Simulation summary

| crystal | system | functional | remark | HOMO energy relative to the polar Pca2_1 phase, anion-aligned [eV] | conduction band minimum relative to that of the polar Pca21 phase (aligned at the anions) [eV] |
|---|---|---|---|---|---|
| (La, Mo) co-doped monoclinic HfO2 (P21/c) with 6.25% La and 3.12% Mo on the cation sites | stress-free, Hf29La2MoO64 SQS supercell, one configuration | HSE06 on r2SCAN+rVV10 geometries | not checked against measurements | 0.02 | -0.02 |
| Ca-doped antipolar orthorhombic Pbca ZrO2 with 9.38% Ca on the cation sites and 4.69% charge-compensating O vacancies on the O sites | stress-free, Zr29Ca3O61 SQS supercell, one configuration | HSE06 on r2SCAN+rVV10 geometries | not checked against measurements; the polar phase is strongly distorted | -0.13 | 0.14 |
| substoichiometric antipolar Pbca Hf0.25Zr0.75O2 missing 4.69% of its oxygen atoms, with the vacancies uncompensated | stress-free, Zr24Hf8O61 SQS supercell, one configuration | HSE06 on r2SCAN+rVV10 geometries | not checked against measurements | 0.01 | -0.01 |
| antipolar ZrO2 (orthorhombic, Pbca, No. 61) with site occupancies of 12.5% Ga (cation) and 6.25% F (anion) | stress-free, Zr28Ga4O60F4 SQS supercell, one configuration | HSE06 on r2SCAN+rVV10 geometries | not checked against measurements | 0.01 | -0.20 |
| antipolar orthorhombic Pbca Hf0.5Zr0.5O2 with cation fractions of 6.25% calcium and 6.25% tungsten | stress-free, Hf14Zr14Ca2W2O64 SQS supercell, one configuration | HSE06 on r2SCAN+rVV10 geometries | not checked against measurements | -0.04 | -0.09 |
| P42/nmc HfO2 containing 6.25 cation% La, 6.25 cation% Gd and compensating vacancies on 3.12% of O sites | stress-free, Hf28La2Gd2O62 SQS supercell, one configuration | HSE06 on r2SCAN+rVV10 geometries | not checked against measurements; the tetragonal cell is distorted, and is tetragonal only on average; 4f levels left out | -0.13 | 0.26 |
| Ge:Hf0.5Zr0.5O2, monoclinic P21/c, with Ge on 3.12% of cation sites and uncompensated V_O on 3.12% of O sites | stress-free, Zr16Hf15GeO62 SQS supercell, one configuration | HSE06 on r2SCAN+rVV10 geometries | not checked against measurements | -0.32 | -0.33 |
| non-polar orthorhombic (Pbcn) HfO2 with Te on 12.5% of the cation sites | stress-free, one quasi-random Hf28Te4O64 cell | HSE06 on r2SCAN+rVV10 geometries | not checked against measurements | -0.30 | -0.09 |
| non-polar orthorhombic HfO2 (space group Pbcn) co-doped with 6.25 cat.% Lu and 6.25 cat.% Nb | stress-free, Hf28Lu2Nb2O64 SQS supercell, one configuration | HSE06 on r2SCAN+rVV10 geometries | not checked against measurements | -0.36 | 0.14 |
| (Al, Ta) co-doped monoclinic ZrO2 (P21/c) with 6.25% Al and 6.25% Ta on the cation sites | stress-free, Zr28Al2Ta2O64 SQS supercell, one configuration | HSE06 on r2SCAN+rVV10 geometries | not checked against measurements | 0.02 | -0.19 |
| monoclinic Hf0.5Zr0.5O2 of space group P21/c doped with Y (6.25% of cation sites) and Sc (6.25% of cation sites), compensated by vacancies on 3.12% of O sites | stress-free, Hf14Zr14Y2Sc2O62 SQS supercell, one configuration | HSE06 on r2SCAN+rVV10 geometries | not checked against measurements; the polar phase is strongly distorted | -0.03 | -0.28 |
| tetragonal (P42/nmc) HfO2 with La on 3.12% of the cation sites and Nb on 3.12% of the cation sites | stress-free, one quasi-random Hf30LaNbO64 cell | HSE06 on r2SCAN+rVV10 geometries | not checked against measurements; the tetragonal cell is distorted, and is tetragonal only on average | 0.02 | 0.11 |
| Ge-doped t-Hf0.5Zr0.5O2 (P42/nmc) with 6.25% cation substitution and 1.56% of O sites vacant, the vacancies left uncompensated | stress-free, Hf15Zr15Ge2O63 SQS supercell, one configuration | HSE06 on r2SCAN+rVV10 geometries | not checked against measurements; the tetragonal cell is distorted, and is tetragonal only on average | 0.23 | 0.45 |
| tetragonal (P42/nmc) Hf0.5Zr0.5O2 with La on 6.25% of the cation sites and F on 3.12% of the anion sites | stress-free, one quasi-random Hf15Zr15La2O62F2 cell | HSE06 on r2SCAN+rVV10 geometries | not checked against measurements | -0.13 | 0.11 |
| P42/nmc ZrO2 containing 3.12 cation% La, 3.12 cation% Y and compensating vacancies on 1.56% of O sites | stress-free, Zr30LaYO63 SQS supercell, one configuration | HSE06 on r2SCAN+rVV10 geometries | not checked against measurements | -0.11 | 0.65 |
| monoclinic ZrO2 of space group P21/c doped with Y (3.12% of cation sites) and Sc (3.12% of cation sites), compensated by vacancies on 1.56% of O sites | stress-free, Zr30YScO63 SQS supercell, one configuration | HSE06 on r2SCAN+rVV10 geometries | not checked against measurements | -0.02 | 0.15 |
| monoclinic ZrO2 of space group P21/c doped with La (12.5% of cation sites) and Si (6.25% of cation sites), compensated by vacancies on 3.12% of O sites | stress-free, Zr26La4Si2O62 SQS supercell, one configuration | HSE06 on r2SCAN+rVV10 geometries | not checked against measurements; the polar phase is strongly distorted | -0.04 | -0.12 |
| monoclinic (P21/c) HfO2 with Yb on 6.25% of the cation sites and compensating vacancies on 1.56% of the O sites | stress-free, one quasi-random Hf30Yb2O63 cell | HSE06 on r2SCAN+rVV10 geometries | not checked against measurements; 4f levels left out | 0.02 | 0.21 |
| tetragonal (P42/nmc) ZrO2 with Mg on 6.25% of the cation sites and compensating vacancies on 3.12% of the O sites | stress-free, one quasi-random Zr30Mg2O62 cell | HSE06 on r2SCAN+rVV10 geometries | not checked against measurements | -0.21 | 0.20 |
| tetragonal (P42/nmc) HfO2:Mn with Mn at a cation-site fraction of 9.38% and compensating V_O at an O-site fraction of 4.69% | stress-free, Hf29Mn3O61 SQS supercell, one configuration | HSE06 on r2SCAN+rVV10 geometries | not checked against measurements; the polar phase is strongly distorted; the tetragonal cell is distorted, and is tetragonal only on average | 0.08 | 0.27 |
| tetragonal (P42/nmc) ZrO2 with La on 6.25% of the cation sites, Al on 6.25% of the cation sites and compensating vacancies on 3.12% of the O sites | stress-free, one quasi-random Zr28La2Al2O62 cell | HSE06 on r2SCAN+rVV10 geometries | not checked against measurements; the polar phase is strongly distorted; the tetragonal cell is distorted, and is tetragonal only on average | -0.14 | 0.03 |
| Si:Hf0.5Zr0.5O2, monoclinic P21/c, with Si on 3.12% of cation sites and uncompensated V_O on 1.56% of O sites | stress-free, Zr16Hf15SiO63 SQS supercell, one configuration | HSE06 on r2SCAN+rVV10 geometries | not checked against measurements | 1.16 | -0.09 |
| antipolar orthorhombic (Pbca) HfO2 with Y on 6.25% of the cation sites, Ti on 3.12% of the cation sites and compensating vacancies on 1.56% of the O sites | stress-free, one quasi-random Hf29Y2TiO63 cell | HSE06 on r2SCAN+rVV10 geometries | not checked against measurements | -0.15 | 0.41 |
| (In, Ta) co-doped monoclinic ZrO2 (P21/c) with 6.25% In and 6.25% Ta on the cation sites | stress-free, Zr28In2Ta2O64 SQS supercell, one configuration | HSE06 on r2SCAN+rVV10 geometries | not checked against measurements | -0.01 | -0.20 |
| P42/nmc HfO2 containing 6.25 cation% Al, 6.25 cation% Sc and compensating vacancies on 3.12% of O sites | stress-free, Hf28Al2Sc2O62 SQS supercell, one configuration | HSE06 on r2SCAN+rVV10 geometries | not checked against measurements; the tetragonal cell is distorted, and is tetragonal only on average | -0.13 | 0.12 |
| O-deficient monoclinic ZrO2 (P21/c) with 3.12% of O sites vacant and uncompensated | fully relaxed Zr32O62 supercell | HSE06 on r2SCAN+rVV10 geometries | not checked against measurements | 0.59 | -0.11 |
| non-polar orthorhombic (Pbcn) HfO2 with Sr on 6.25% of the cation sites and compensating vacancies on 3.12% of the O sites, with the dopants filling adjacent cation planes in turn, normal to the polar phase's b axis | fully relaxed Hf30Sr2O62 supercell | HSE06 on r2SCAN+rVV10 geometries | not checked against measurements | -0.43 | -0.24 |
| P21/c ZrO2 containing clusters of neighboring substitutional Ce atoms at an overall cation fraction of 12.5% | fully relaxed Zr28Ce4O64 supercell | HSE06 on r2SCAN+rVV10 geometries | not checked against measurements | -0.04 | 0.05 |
| (La, Nb) co-doped monoclinic ZrO2 (P21/c) with 6.25% La and 6.25% Nb on the cation sites | stress-free, Zr28La2Nb2O64 SQS supercell, one configuration | HSE06 on r2SCAN+rVV10 geometries | not checked against measurements | -0.02 | -0.07 |
| non-polar orthorhombic (Pbcn) HfO2 with In on 12.5% of the cation sites and Nb on 12.5% of the cation sites | stress-free, one quasi-random Hf24In4Nb4O64 cell | HSE06 on r2SCAN+rVV10 geometries | not checked against measurements | -0.31 | 0.13 |
| antipolar ZrO2 (orthorhombic, Pbca, No. 61) with site occupancies of 6.25% Y (cation) and 3.12% F (anion) | stress-free, Zr30Y2O62F2 SQS supercell, one configuration | HSE06 on r2SCAN+rVV10 geometries | not checked against measurements | -0.11 | -0.20 |
| non-polar orthorhombic (Pbcn) Hf0.5Zr0.5O2 with In on 12.5% of the cation sites and Ta on 12.5% of the cation sites | stress-free, one quasi-random Hf12Zr12In4Ta4O64 cell | HSE06 on r2SCAN+rVV10 geometries | not checked against measurements | -0.29 | 0.06 |